We ran r2SCAN+U+rVV10 on V2ICl5 in P1 and found that its spacing between the uppermost valence band and the next one of like spin is 0.03 eV.
When orthorhombic FeBa<sub>2</sub>O<sub>4</sub> in Pnma, orthorhombic is calculated with r2SCAN+U, the spacing between the uppermost valence band and the next one of like spin is 0.00 eV.
When triclinic BiNiO<sub>5</sub>As in P-1, triclinic is calculated with r2SCAN+U, the spacing between the uppermost valence band and the next one of like spin is 0.05 eV.
When orthorhombic PuLiCsSe<sub>3</sub> in Cmcm, orthorhombic is calculated with r2SCAN+rVV10, the spacing between the uppermost valence band and the next one of like spin is 0.00 eV.
When monoclinic Ru<sub>3</sub>LiO<sub>8</sub> in P2<sub>1</sub>/c, monoclinic is calculated with r²SCAN, the spacing between the uppermost valence band and the next one of like spin is 0.00 eV.
When tetragonal GdCsS<sub>4</sub> in P4/nbm, tetragonal is calculated with r2SCAN+rVV10, the spacing between the uppermost valence band and the next one of like spin is 0.66 eV.
When LaVO3 in Imma is calculated with r2SCAN+U, the spacing between the uppermost valence band and the next one of like spin is 0.00 eV.
We ran r2SCAN+U on trigonal Nb<sub>2</sub>Mn<sub>4</sub>O<sub>9</sub> in P-3c1, trigonal and found that its spacing between the uppermost valence band and the next one of like spin is 0.00 eV.
We ran r2SCAN+rVV10 on Tl3Sr2UTe6 in C2/m and found that its spacing between the uppermost valence band and the next one of like spin is 0.23 eV.
When monoclinic PaSc<sub>2</sub>Cs<sub>2</sub>Te<sub>6</sub> in C2/m, monoclinic is calculated with r2SCAN+rVV10, the spacing between the uppermost valence band and the next one of like spin is 0.89 eV and the energy separation between the spin-up and spin-down valence-band maxima is 0.77 eV.
When triclinic Ta<sub>3</sub>GdO<sub>9</sub> in P-1, triclinic is calculated with r²SCAN, the spacing between the uppermost valence band and the next one of like spin is 0.02 eV.
When monoclinic NbMnCd<sub>2</sub>O<sub>6</sub> in C2/m, monoclinic is calculated with r2SCAN+U, the spacing between the uppermost valence band and the next one of like spin is 0.95 eV.
When Ba2SrNpS6 in P21/c is calculated with r2SCAN+rVV10, the spacing between the uppermost valence band and the next one of like spin is 0.00 eV.
When cubic Cu<sub>3</sub>LiK<sub>4</sub>F<sub>12</sub> in Im-3m, cubic is calculated with r²SCAN, the spacing between the uppermost valence band and the next one of like spin is 0.00 eV.
When monoclinic NpCs<sub>3</sub>F<sub>6</sub> in C2/m, monoclinic is calculated with r²SCAN, the spacing between the uppermost valence band and the next one of like spin is 0.17 eV.
We ran r2SCAN+U on rhombohedral SrMn<sub>2</sub>P<sub>2</sub>O<sub>8</sub> in R-3, rhombohedral and found that its spacing between the uppermost valence band and the next one of like spin is 0.12 eV.
When orthorhombic CuC<sub>2</sub>O<sub>4</sub>·3H<sub>2</sub>O in Pcca, orthorhombic is calculated with r2SCAN+rVV10, the spacing between the uppermost valence band and the next one of like spin is 0.00 eV.
When Cu2AsPO7 in Cm is calculated with r²SCAN, the spacing between the uppermost valence band and the next one of like spin is 0.21 eV.
We ran r²SCAN on tetragonal NpRhAlO<sub>6</sub> in P4<sub>2</sub>nm, tetragonal and found that its spacing between the uppermost valence band and the next one of like spin is 0.00 eV.
When goethite (iron(III) oxyhydroxide) in Pnma, orthorhombic is calculated with r2SCAN+U, the spacing between the uppermost valence band and the next one of like spin is 0.07 eV.
We ran r²SCAN on monoclinic OsCa<sub>2</sub>Tl<sub>3</sub>O<sub>6</sub> in C2/m, monoclinic and found that its spacing between the uppermost valence band and the next one of like spin is 0.00 eV.
When trigonal NpHgTlBr<sub>6</sub> in P312, trigonal is calculated with r2SCAN+rVV10, the spacing between the uppermost valence band and the next one of like spin is 0.03 eV.
When orthorhombic PuBa<sub>2</sub>O<sub>3</sub>N in Immm, orthorhombic is calculated with r²SCAN, the spacing between the uppermost valence band and the next one of like spin is 0.08 eV.
We ran r2SCAN+U+rVV10 on CsWH2Cl8 in P-1 and found that its spacing between the uppermost valence band and the next one of like spin is 0.78 eV.
When Y2W2O7 in C2/m is calculated with r2SCAN+U, the spacing between the uppermost valence band and the next one of like spin is 0.05 eV.
When K2Y2NpSe6 in C2/m is calculated with r2SCAN+rVV10, the spacing between the uppermost valence band and the next one of like spin is 0.00 eV.
When monoclinic Al<sub>2</sub>FeLi<sub>3</sub>O<sub>6</sub> in C2/m, monoclinic is calculated with r2SCAN+U, the spacing between the uppermost valence band and the next one of like spin is 0.00 eV.
When orthorhombic ULuCsS<sub>5</sub> in Cmcm, orthorhombic is calculated with r2SCAN+rVV10, the spacing between the uppermost valence band and the next one of like spin is 0.01 eV.
We ran r2SCAN+U+rVV10 on monoclinic Ti<sub>2</sub>InBr<sub>8</sub> in C2/m, monoclinic and found that its spacing between the uppermost valence band and the next one of like spin is 0.33 eV.
When rhombohedral UBi<sub>2</sub>NaS<sub>6</sub> in R3, rhombohedral is calculated with r2SCAN+rVV10, the spacing between the uppermost valence band and the next one of like spin is 0.11 eV and the energy separation between the spin-up and spin-down valence-band maxima is 0.10 eV.
When Ag7AlF12 in P-1 is calculated with r²SCAN, the spacing between the uppermost valence band and the next one of like spin is 0.00 eV.
We ran r²SCAN on monoclinic RuK<sub>2</sub>F<sub>5</sub> in C2/m, monoclinic and found that its spacing between the uppermost valence band and the next one of like spin is 0.00 eV.